Compound & Space group & System & Method & Result \\
\hline
silver chromium selenide (AgCrSe$_{2}$) & #166 & - & DFT (PBE) & density 6.567 g/cm³; mean distance to the nearest neighbour 2.649 Å; lattice constant a 3.717 Å; lattice constant c 20.15 Å; mean distance from the Ag site to its 6 nearest neighbours 2.901 Å \\
SbTe & #225 & started as rocksalt & PBE+D3(BJ) & density 6.828 g/cm³; mean distance to the nearest neighbour 3.118 Å; lattice constant a 6.237 Å; shortest distance from Sb to another atom 3.118 Å \\
TiZrCaSrO$_{6}$ & #112 & - & DFT-LDA & density 5.017 g/cm³; mean distance to the nearest neighbour 2.064 Å; lattice constant a 5.464 Å; lattice constant c 8.046 Å \\
cobalt indium germanide (Co$_{2}$InGe) & #225 & - & DFT (PBEsol) & density 9.528 g/cm³; mean distance to the nearest neighbour 2.585 Å; lattice constant a 5.971 Å; mean distance from the Co site to its 8 nearest neighbours 2.585 Å \\